DFT results

| crystal | case | functional | remark | log10 of the equilibrium fractional coverage by the intact molecule, ignoring reactions (250 °C) |
|---|---|---|---|---|
| non-crystalline SiO2 with 4.1 surface OH groups per square nanometer | tricarbonyl(1,3-cyclohexadiene)ruthenium adsorbed on a full inhibitor layer of (dimethylamino)trimethylsilane (bound by SiMe3(NMe2) + H* → SiC3H9* + C2H7N; 2.8 per nm²), A = 1.45 nm², P = 10 Pa | transition-state theory on optB88-vdW//r2SCAN+rVV10 | not checked against measurements; one patch of a glass that a learned potential made; the slab has a lower form; with estimated vibrations | -7.8 |